[DFT (PBEsol)] CoAl(110)/3C-SiC(111) CSL heterointerface (Si-terminated SiC) with interstitial H, 1 solute per 0.90 nm², 8:11 surface unit cell match, twist angle 12.4°, SiC strain 3.1% and -3.3% (remark: not checked against measurements; an idealized interface, with no sites tried inside the SiC; the host has moments that may be an artifact; the interface was relaxed in a higher electronic state): segregation energy for the energetically preferred site, interstitial solute in bulk CoAl as reference (negative = stable segregation) = -0.98 eV